BeCdSi2As4 (I-4), -2.25% uniaxial strain along [001] by r2SCAN meta-GGA -> E_strain 2.747 meV/atom, uniaxial normal stress (compression negative) -1.786 GPa
t-ZrO2, +1% uniaxial strain along [100] by LAK -> E_strain 0.744 meV/atom, uniaxial normal stress (compression negative) 2.195 GPa
Ga2AlNP2 (I-4m2), +1.5% uniaxial strain along [001] by MS-PBEl -> E_strain 0.960 meV/atom, uniaxial normal stress (compression negative) 1.424 GPa
In2PAs (P3m1, no. 156), +2.4% biaxial strain in the (0001) plane, other dimensions held by OFR2 -> E_strain 12.79 meV/atom, mean in-plane normal stress in the tension-positive convention 3.264 GPa
InAlO3 (R3m), -3.6% biaxial strain in the (11-20) plane by SevenNet-0+D3(BJ) (machine-learned potential) -> E_strain 24.29 meV/atom, mean in-plane normal stress in the tension-positive convention -9.592 GPa
VBiO5 (C2/c, no. 15), -0.75% biaxial strain in the (001) plane by DFT (PBEsol) -> E_strain 0.432 meV/atom, mean in-plane normal stress in the tension-positive convention -0.575 GPa
anatase TiO2 (I41/amd), +2% biaxial strain in the (100) plane, other dimensions held by PET-MAD-S 1.6 (machine-learned potential) -> E_strain 10.48 meV/atom, mean in-plane normal stress in the tension-positive convention 7.107 GPa
β-TaNO, +2% biaxial strain in the (001) plane by DFT (PBEsol) -> E_strain 13.92 meV/atom, mean in-plane normal stress in the tension-positive convention 10.23 GPa
rock-salt TiC, +1% uniaxial strain along [111] by PET-MAD-S 1.6 (machine-learned potential) -> E_strain 1.264 meV/atom, uniaxial normal stress (compression negative) 4.072 GPa
AgCuZnGeTe4 (I-4), -0.75% biaxial strain in the (001) plane by HSE06 hybrid DFT -> E_strain 0.636 meV/atom, mean in-plane normal stress in the tension-positive convention -0.462 GPa
Be2Mg2Se3Te (R3m, no. 160), -2% uniaxial strain along [1-100] by DFT (PBEsol) -> E_strain 1.870 meV/atom, uniaxial normal stress (compression negative) -1.320 GPa
MgGa2SiN4 (I-42m, no. 121), -1.5% biaxial strain in the (001) plane by PET-MAD-S 1.6 (machine-learned potential) -> E_strain 3.832 meV/atom, mean in-plane normal stress in the tension-positive convention -3.807 GPa
In3GaSe4 (R3m, no. 160), +3% biaxial strain in the (0001) plane, other dimensions held by r²SCAN+D3(BJ)-ATM -> E_strain 14.64 meV/atom, mean in-plane normal stress in the tension-positive convention 2.573 GPa
3C-Ag, +3% biaxial strain in the (111) plane by PET-MAD-S 1.6 (machine-learned potential) -> E_strain 13.08 meV/atom, mean in-plane normal stress in the tension-positive convention 3.640 GPa
Rb2Ca2SbBi (P4mm, no. 99), -1.5% uniaxial strain along [100] by SevenNet-0 (machine-learned potential) -> E_strain 0.502 meV/atom, uniaxial normal stress (compression negative) -0.243 GPa
InGaTe3 (Cmc21), +4.5% uniaxial strain along [100], other dimensions held by r²SCAN+rVV10 -> E_strain 13.10 meV/atom, uniaxial normal stress (compression negative) 2.712 GPa
N (P6_3/mmc, no. 194), +4.5% uniaxial strain along [11-20] by DFT-LDA -> E_strain 0.099 meV/atom, uniaxial normal stress (compression negative) 0.064 GPa
CdLa3O (Pm-3m, no. 221), +1% uniaxial strain along [110] by r²SCAN+D3(BJ) -> E_strain 0.769 meV/atom, uniaxial normal stress (compression negative) 0.954 GPa
Ca3AlO (Pm-3m, no. 221), +0.5% uniaxial strain along [110] by DFT-LDA (remark: doubtful: the k-mesh, or the interpolation on it, may be too coarse) -> E_strain 0.147 meV/atom, uniaxial normal stress (compression negative) 0.443 GPa
ZrTi2Pt3Si3 (P3m1), -1% biaxial strain in the (0001) plane by DFT (PBEsol) -> E_strain 3.430 meV/atom, mean in-plane normal stress in the tension-positive convention -3.205 GPa
AlN (F-43m, no. 216), +2% biaxial strain in the (001) plane by DFT (PBEsol) -> E_strain 6.607 meV/atom, mean in-plane normal stress in the tension-positive convention 4.929 GPa
wurtzite ZnS (P6_3mc, no. 186), +2.25% uniaxial strain along [1-100], other dimensions held by DFT (PBEsol) -> E_strain 3.390 meV/atom, uniaxial normal stress (compression negative) 2.738 GPa
GaBNP (P3m1, no. 156), -4.5% biaxial strain in the (10-10) plane, other dimensions held by PET-OMat-S (machine-learned potential) -> E_strain 69.14 meV/atom, mean in-plane normal stress in the tension-positive convention -22.34 GPa
cubic diamond (C), -3% biaxial strain in the (110) plane by r2SCAN meta-GGA -> E_strain 42.84 meV/atom, mean in-plane normal stress in the tension-positive convention -42.92 GPa